Na2TaBiO6 (sodium tantalum bismuth oxide) (R3), -1.6% equibiaxial strain in (0001) / DFT-r2SCAN / strain component in the direction normal to (0001): 1.540 %
Lu2PbI2 (lutetium lead iodide) (R-3m), -1.5% equibiaxial strain in (0001) / r2SCAN+D3(BJ) / strain component in the direction normal to (0001): 1.032 %
MgCd3S3Se (P3m1), -2.4% biaxial strain in the (0001) plane / DFT-r2SCAN / strain component in the direction normal to (0001): 2.185 %
In2GaAlO6 (P-6m2), +1.6% biaxial strain in the (0001) plane / DFT-r2SCAN / strain component in the direction normal to (0001): -1.472 %
Hf1 S1 Se1 (P3m1), -1.6% equibiaxial strain in (0001) / r2SCAN+D3(BJ) / strain component in the direction normal to (0001): 0.666 %
S3 Se3 Sn2 Zr1 (P3m1), -1% equibiaxial strain in (0001) / r2SCAN+D3(BJ) / strain component in the direction normal to (0001): 0.627 %
Al2 As2 In1 N1 (P3m1), -0.5% equibiaxial strain in (0001) / DFT-r2SCAN / strain component in the direction normal to (0001): 0.249 %
ordered Mg0.2Cd0.8Se (R3m), +1.2% equibiaxial strain in (0001) / DFT-HSE06 / strain component in the direction normal to (0001): -0.978 %
ordered PtS0.6SeTe0.4 (P3m1), -3% equibiaxial strain in (0001) / r2SCAN+D3(BJ) / strain component in the direction normal to (0001): 6.291 %
SnBi2Se2Te2 (R3m), -0.8% biaxial strain in the (0001) plane / rVV10 / strain component in the direction normal to (0001): 0.922 %
ordered In0.8Ga0.2P0.2As0.8 (R3m), +4.5% equibiaxial strain in (0001) / DFT-r2SCAN / strain component in the direction normal to (0001): -2.316 %
C40 CrSi2, -2% equibiaxial strain in (0001) / DFT-HSE06 / strain component in the direction normal to (0001): 1.073 %
Cs3NaMoWO8 (P3m1), +1% biaxial strain in the (0001) plane / DFT-r2SCAN / strain component in the direction normal to (0001): -0.226 %
C4 Si1 Ti1 W2 (P3m1), +1% equibiaxial strain in (0001) / DFT-r2SCAN / strain component in the direction normal to (0001): -0.920 %
C4 Si1 Ta2 W1 (P3m1), -0.8% equibiaxial strain in (0001) / DFT-r2SCAN / strain component in the direction normal to (0001): 0.654 %
InGaAl4P6 (indium gallium aluminum phosphide) (P3m1), -2% equibiaxial strain in (0001) / DFT-r2SCAN / strain component in the direction normal to (0001): 1.040 %
S2 Se2 W1 Zr1 (P3m1), -0.8% equibiaxial strain in (0001) / r2SCAN+rVV10 / strain component in the direction normal to (0001): 0.310 %
ThTlInF6 (thorium thallium indium fluoride) (P-6), -1.5% equibiaxial strain in (0001) / DFT-r2SCAN / strain component in the direction normal to (0001): 0.866 %
AuBiS2 (gold bismuth sulfide) (R-3m), +0.75% equibiaxial strain in (0001) / DFT-r2SCAN / strain component in the direction normal to (0001): -0.513 %
ordered Ge0.5Sn0.5S1.5Te0.5 (P3m1), -1.5% equibiaxial strain in (0001) / r2SCAN+D3(BJ) / strain component in the direction normal to (0001): 1.179 %
ordered Mg0.2Zn0.8Se0.6Te0.4 (R3m), +2% equibiaxial strain in (0001) / DFT-HSE06 / strain component in the direction normal to (0001): -1.196 %
Mg5ZnO6 (magnesium zinc oxide) (R32), +0.5% equibiaxial strain in (0001) / DFT-r2SCAN / strain component in the direction normal to (0001): -0.352 %
C5 Mo1 Si3 Ti1 (P3m1), +2% equibiaxial strain in (0001) / DFT-r2SCAN / strain component in the direction normal to (0001): -1.006 %
In2Ga3NAs4 (R3m), +3% biaxial strain in the (0001) plane / DFT-r2SCAN / strain component in the direction normal to (0001): -1.413 %
BaZnGe (barium zinc germanide) (P63/mmc), +0.8% equibiaxial strain in (0001) / DFT-r2SCAN / strain component in the direction normal to (0001): -0.583 %
Ni3AgAu2In6 intermetallic (R-3), +1.5% equibiaxial strain in (0001) / DFT-r2SCAN / strain component in the direction normal to (0001): -1.023 %
ordered Sn0.25Si0.75 (R-3m), -3% equibiaxial strain in (0001) / DFT-r2SCAN / strain component in the direction normal to (0001): 1.383 %
ScGaZnO4 (scandium gallium zinc oxide) (R3m), +1.5% equibiaxial strain in (0001) / DFT-r2SCAN / strain component in the direction normal to (0001): -1.400 %
MgCd2O3 (P-3m1), +0.75% biaxial strain in the (0001) plane / DFT-r2SCAN / strain component in the direction normal to (0001): -0.594 %
NiAs-type MgSe, +2% equibiaxial strain in (0001) / DFT-r2SCAN / strain component in the direction normal to (0001): -0.706 %
Pd3Si2 (palladium silicide) (R-3m), -2.4% equibiaxial strain in (0001) / DFT-r2SCAN / strain component in the direction normal to (0001): 1.699 %
SnGe12Si3 (P3m1), +3% biaxial strain in the (0001) plane / DFT-r2SCAN / strain component in the direction normal to (0001): -0.805 %